First-principles data

compound & space group & case & functional & remark & result \\
\hline
VSi2 & P6222 & free-standing 0.65 nm diameter [2-1-10] nanowire, 12 atoms per repeat, as V4Si8, 300 K, current along the wire & r2SCAN & not checked against measurements; partly reconstructed from the ideal cut; magnetic here, unlike the bulk, perhaps spuriously; functionals differ widely on its moments; another spin state competes & ballistic conductance 1.49 G₀; ballistic conductance per unit cross-sectional area 0.349 ×10¹⁵ S/m²; ballistic conductance per unit area normalised by its bulk value 0.856; conductivity ratio σ/σ$_{bulk}$ assuming equal, constant relaxation times 1.52; percentage of ballistic conductance carried by majority-spin electrons 66 % \\
NTa$_2$ & P$\bar{3}$m1 & free-standing [2$\bar{1}$$\bar{1}$0] nanowire (d = 1.08 nm), wire stoichiometry Ta$_{14}$N$_7$, 21 atoms in the 1D unit cell, temperature 300 K, axial current flow & RPBE on rescaled r²SCAN geometries & not checked against measurements & ballistic conductance 4.40 G₀; ballistic conductance per unit cross-sectional area 0.367 ×10¹⁵ S/m²; ballistic conductance per unit area normalised by its bulk value 0.540; conductivity ratio σ/σ$_{bulk}$ assuming equal, constant relaxation times 0.244; percentage of ballistic conductance carried by majority-spin electrons 48 % \\
Al$_3$Ir & P6$_3$/mmc & free-standing [2$\bar{1}$$\bar{1}$0] nanowire (d = 1.35 nm), wire stoichiometry Al$_{30}$Ir$_{10}$, 40 atoms in the 1D unit cell, temperature 300 K, axial current flow & RPBE on rescaled r²SCAN geometries & not checked against measurements & ballistic conductance at E − E$_F$ = -0.2 eV 9.06 G₀; ballistic conductance at E − E$_F$ = -0.1 eV 9.45 G₀; ballistic conductance at E − E$_F$ = +0.1 eV 7.52 G₀; ballistic conductance at E − E$_F$ = +0.2 eV 8.37 G₀ \\
Al$_3$Ni$_2$ & P$\bar{3}$m1 & free-standing [10$\bar{1}$0] nanowire (d = 0.74 nm), wire stoichiometry Al$_{14}$Ni$_8$, 22 atoms in the 1D unit cell, temperature 300 K, axial current flow & PBEsol on rescaled r²SCAN geometries & not checked against measurements; partly reconstructed from the ideal cut; a lower structure may have been missed; gapped, so only thermal carriers conduct and the value is very unsure & ballistic conductance 0.718 G₀; ballistic conductance per unit cross-sectional area 0.130 ×10¹⁵ S/m²; ballistic conductance per unit area normalised by its bulk value 0.215; conductivity ratio σ/σ$_{bulk}$ assuming equal, constant relaxation times 0.0625 \\
Al$_3$Pd$_2$ & P$\bar{3}$m1 & free-standing [0001] nanowire (d = 0.63 nm), wire stoichiometry Al$_6$Pd$_4$, 10 atoms in the 1D unit cell, temperature 300 K, axial current flow & r2SCAN & not checked against measurements; gapped, so only thermal carriers conduct and the value is very unsure & ballistic conductance 0.0174 G₀; ballistic conductance per unit cross-sectional area 0.0044 ×10¹⁵ S/m²; ballistic conductance per unit area normalised by its bulk value 0.0100; conductivity ratio σ/σ$_{bulk}$ assuming equal, constant relaxation times 0.0036 \\
CoSi & P213 & free-standing 1.32 nm diameter [111] nanowire, 98 atoms per repeat, as Co49Si49, 300 K, current along the wire & r2SCAN & not checked against measurements; magnetic here, unlike the bulk, perhaps spuriously; very sensitive to the Fermi level & ballistic conductance at E − E$_F$ = -0.2 eV 3.31 G₀; ballistic conductance at E − E$_F$ = -0.1 eV 2.16 G₀; ballistic conductance at E − E$_F$ = +0.1 eV 3.16 G₀; ballistic conductance at E − E$_F$ = +0.2 eV 3.81 G₀ \\
PtAl & P213 & free-standing 1.18 nm diameter [111] nanowire, 64 atoms per repeat, as Al32Pt32, 300 K, current along the wire & RPBE on rescaled r²SCAN geometries & not checked against measurements & ballistic conductance at E − E$_F$ = -0.1 eV 3.39 G₀ \\
CW & P$\bar{6}$m2 & free-standing [0001] nanowire (d = 1.59 nm), wire stoichiometry W$_{27}$C$_{27}$, 54 atoms in the 1D unit cell, temperature 300 K, axial current flow & RPBE on rescaled r²SCAN geometries & not checked against measurements; functionals differ widely on its moments & ballistic conductance 17.5 G₀; ballistic conductance per unit cross-sectional area 0.672 ×10¹⁵ S/m²; ballistic conductance per unit area normalised by its bulk value 2.94; conductivity ratio σ/σ$_{bulk}$ assuming equal, constant relaxation times 1.87; percentage of ballistic conductance carried by majority-spin electrons 51 % \\
Al$_3$Pt$_2$ & P$\bar{3}$m1 & free-standing [2$\bar{1}$$\bar{1}$0] nanowire (d = 0.98 nm), wire stoichiometry Al$_{12}$Pt$_8$, 20 atoms in the 1D unit cell, temperature 300 K, axial current flow & RPBE on rescaled r²SCAN geometries & not checked against measurements; partly reconstructed from the ideal cut & ballistic conductance at E − E$_F$ = -0.2 eV 6.66 G₀; ballistic conductance at E − E$_F$ = -0.1 eV 8.55 G₀; ballistic conductance at E − E$_F$ = +0.1 eV 5.65 G₀; ballistic conductance at E − E$_F$ = +0.2 eV 5.08 G₀ \\
Al$_3$Ti & I4/mmm & free-standing [100] nanowire (d = 1.02 nm), D022, Al$_{15}$Ti$_5$ per repeat unit (20 atoms), T = 300 K, conduction along the nanowire axis & RPBE on rescaled r²SCAN geometries & not checked against measurements; functionals differ widely on its moments & ballistic conductance at E − E$_F$ = -0.2 eV 5.70 G₀; ballistic conductance at E − E$_F$ = -0.1 eV 4.53 G₀; ballistic conductance at E − E$_F$ = +0.1 eV 4.23 G₀; ballistic conductance at E − E$_F$ = +0.2 eV 5.78 G₀ \\
AlOs & Pm$\bar{3}$m & free-standing [100] nanowire (d = 0.59 nm), wire stoichiometry Al$_3$Os$_3$, 6 atoms in the 1D unit cell, temperature 300 K, axial current flow & RPBE on rescaled r²SCAN geometries & not checked against measurements; its moments gain little, and may vanish with more k-points & ballistic conductance 4.71 G₀; ballistic conductance per unit cross-sectional area 1.32 ×10¹⁵ S/m²; ballistic conductance per unit area normalised by its bulk value 1.07; conductivity ratio σ/σ$_{bulk}$ assuming equal, constant relaxation times 0.602; percentage of ballistic conductance carried by majority-spin electrons 39 % \\
HfN & Fm-3m & free-standing 0.76 nm diameter [100] nanowire, 18 atoms per repeat, as Hf9N9, 300 K, current along the wire & PBEsol on rescaled r²SCAN geometries & not checked against measurements & ballistic conductance 6.44 G₀; ballistic conductance per unit cross-sectional area 1.10 ×10¹⁵ S/m²; ballistic conductance per unit area normalised by its bulk value 1.02; conductivity ratio σ/σ$_{bulk}$ assuming equal, constant relaxation times 0.819 \\
Al$_3$Zr & I4/mmm & free-standing [100] nanowire (d = 1.15 nm), D0₂₃ structure, 24 atoms per repeat unit, composition Al$_{18}$Zr$_6$, 300 K, current along the wire axis & PBEsol + non-self-consistent spin-orbit coupling on rescaled r²SCAN geometries & not checked against measurements; functionals differ widely on its moments & ballistic conductance 4.20 G₀; ballistic conductance per unit cross-sectional area 0.317 ×10¹⁵ S/m²; ballistic conductance per unit area normalised by its bulk value 0.718; conductivity ratio σ/σ$_{bulk}$ assuming equal, constant relaxation times 0.233 \\
Pt$_2$Si & I4/mmm & free-standing [110] nanowire (d = 0.65 nm), wire stoichiometry Pt$_8$Si$_4$, 12 atoms in the 1D unit cell, temperature 300 K, axial current flow & RPBE on rescaled r²SCAN geometries & not checked against measurements; partly reconstructed from the ideal cut; gapped, so only thermal carriers conduct and the value is very unsure & ballistic conductance 1.31 G₀; ballistic conductance per unit cross-sectional area 0.298 ×10¹⁵ S/m²; ballistic conductance per unit area normalised by its bulk value 0.560; conductivity ratio σ/σ$_{bulk}$ assuming equal, constant relaxation times 0.284 \\
Os2Al3 & I4/mmm & free-standing 0.44 nm diameter [110] nanowire, 5 atoms per repeat, as Al3Os2, 300 K, current along the wire & PBEsol on rescaled r²SCAN geometries & not checked against measurements; partly reconstructed from the ideal cut & ballistic conductance 1.79 G₀; ballistic conductance per unit cross-sectional area 0.893 ×10¹⁵ S/m²; ballistic conductance per unit area normalised by its bulk value 1.54; conductivity ratio σ/σ$_{bulk}$ assuming equal, constant relaxation times 1.62; percentage of ballistic conductance carried by majority-spin electrons 64 % \\
Re & P6$_3$/mmc & free-standing [10$\bar{1}$0] nanowire (d = 0.48 nm), 6-atom repeat unit, axial transport at 300 K & PBEsol on rescaled r²SCAN geometries & not checked against measurements; functionals differ widely on its moments & ballistic conductance at E − E$_F$ = -0.2 eV 2.15 G₀; ballistic conductance at E − E$_F$ = -0.1 eV 1.98 G₀; ballistic conductance at E − E$_F$ = +0.1 eV 1.02 G₀; ballistic conductance at E − E$_F$ = +0.2 eV 1.00 G₀ \\
Si$_2$Zr & Cmcm & free-standing [100] nanowire (d = 0.42 nm), wire stoichiometry ZrSi$_2$, 3 atoms in the 1D unit cell, temperature 300 K, axial current flow & r2SCAN & not checked against measurements; magnetic here, unlike the bulk, perhaps spuriously; another spin state competes & ballistic conductance at E − E$_F$ = -0.2 eV 0.978 G₀; ballistic conductance at E − E$_F$ = -0.1 eV 1.07 G₀; ballistic conductance at E − E$_F$ = +0.1 eV 0.920 G₀; ballistic conductance at E − E$_F$ = +0.2 eV 0.587 G₀ \\
Ti & P6$_3$/mmc & free-standing [2$\bar{1}$$\bar{1}$0] nanowire (d = 0.61 nm), 5-atom repeat unit, axial transport at 300 K & RPBE on rescaled r²SCAN geometries & not checked against measurements; partly reconstructed from the ideal cut & ballistic conductance at E − E$_F$ = -0.2 eV 3.57 G₀; ballistic conductance at E − E$_F$ = -0.1 eV 3.23 G₀; ballistic conductance at E − E$_F$ = +0.1 eV 3.50 G₀; ballistic conductance at E − E$_F$ = +0.2 eV 3.46 G₀ \\
Mo$_3$Si & Pm$\bar{3}$n & free-standing [110] nanowire (d = 0.64 nm), wire stoichiometry Mo$_{11}$Si$_4$, 15 atoms in the 1D unit cell, temperature 300 K, axial current flow & RPBE on rescaled r²SCAN geometries & not checked against measurements; functionals differ widely on its moments; its moments gain little, and may vanish with more k-points & ballistic conductance 1.62 G₀; ballistic conductance per unit cross-sectional area 0.390 ×10¹⁵ S/m²; ballistic conductance per unit area normalised by its bulk value 0.511; conductivity ratio σ/σ$_{bulk}$ assuming equal, constant relaxation times 0.125 \\
AuAl2 & Fm-3m & free-standing 0.96 nm diameter [100] nanowire, 24 atoms per repeat, as Al16Au8, 300 K, current along the wire & PBEsol + non-self-consistent spin-orbit coupling on rescaled r²SCAN geometries & not checked against measurements & ballistic conductance 3.32 G₀; ballistic conductance per unit cross-sectional area 0.357 ×10¹⁵ S/m²; ballistic conductance per unit area normalised by its bulk value 0.540; conductivity ratio σ/σ$_{bulk}$ assuming equal, constant relaxation times 0.263 \\
NTa & Fm$\bar{3}$m & free-standing [100] nanowire (d = 0.74 nm), wire stoichiometry Ta$_9$N$_9$, 18 atoms in the 1D unit cell, temperature 300 K, axial current flow & PBEsol on rescaled r²SCAN geometries & not checked against measurements & ballistic conductance at E − E$_F$ = -0.2 eV 6.01 G₀; ballistic conductance at E − E$_F$ = -0.1 eV 6.00 G₀; ballistic conductance at E − E$_F$ = +0.1 eV 5.97 G₀; ballistic conductance at E − E$_F$ = +0.2 eV 5.56 G₀ \\
Ru$_2$Si & Pnma & free-standing [010] nanowire (d = 0.79 nm), wire stoichiometry Ru$_{10}$Si$_5$, 15 atoms in the 1D unit cell, temperature 300 K, axial current flow & RPBE on rescaled r²SCAN geometries & not checked against measurements; functionals differ widely on its moments; very sensitive to the Fermi level & ballistic conductance 2.77 G₀; ballistic conductance per unit cross-sectional area 0.431 ×10¹⁵ S/m²; ballistic conductance per unit area normalised by its bulk value 0.584; conductivity ratio σ/σ$_{bulk}$ assuming equal, constant relaxation times 0.393; percentage of ballistic conductance carried by majority-spin electrons 60 % \\
Al$_3$Hf & I4/mmm & free-standing [110] nanowire (d = 0.48 nm), D022, Al$_4$Hf$_2$ per repeat unit (6 atoms), T = 300 K, conduction along the nanowire axis & PBEsol on rescaled r²SCAN geometries & not checked against measurements; partly reconstructed from the ideal cut & ballistic conductance 1.51 G₀; ballistic conductance per unit cross-sectional area 0.636 ×10¹⁵ S/m²; ballistic conductance per unit area normalised by its bulk value 1.38; conductivity ratio σ/σ$_{bulk}$ assuming equal, constant relaxation times 0.782; percentage of ballistic conductance carried by majority-spin electrons 34 % \\
Al$_2$Pt & Fm$\bar{3}$m & free-standing [110] nanowire (d = 1.14 nm), wire stoichiometry Al$_{16}$Pt$_9$, 25 atoms in the 1D unit cell, temperature 300 K, axial current flow & RPBE on rescaled r²SCAN geometries & not checked against measurements & ballistic conductance 8.35 G₀; ballistic conductance per unit cross-sectional area 0.615 ×10¹⁵ S/m²; ballistic conductance per unit area normalised by its bulk value 0.710; conductivity ratio σ/σ$_{bulk}$ assuming equal, constant relaxation times 0.426 \\
HfSi$_2$ & Cmcm & free-standing [100] nanowire (d = 0.92 nm), wire stoichiometry Hf$_5$Si$_{10}$, 15 atoms in the 1D unit cell, temperature 300 K, axial current flow & r2SCAN & not checked against measurements; partly reconstructed from the ideal cut; magnetic here, unlike the bulk, perhaps spuriously; its moments gain little, and may vanish with more k-points & ballistic conductance at E − E$_F$ = -0.2 eV 3.35 G₀; ballistic conductance at E − E$_F$ = -0.1 eV 2.25 G₀; ballistic conductance at E − E$_F$ = +0.1 eV 2.87 G₀; ballistic conductance at E − E$_F$ = +0.2 eV 3.54 G₀ \\
AlTi & P4/mmm & free-standing [001] nanowire (d = 1.27 nm), indices of the four-atom cell, 32 atoms per repeat (Al$_{16}$Ti$_{16}$), 300 K, axial current & RPBE on rescaled r²SCAN geometries & not checked against measurements & ballistic conductance 8.01 G₀; ballistic conductance per unit cross-sectional area 0.480 ×10¹⁵ S/m²; ballistic conductance per unit area normalised by its bulk value 0.670; conductivity ratio σ/σ$_{bulk}$ assuming equal, constant relaxation times 0.411; percentage of ballistic conductance carried by majority-spin electrons 49 % \\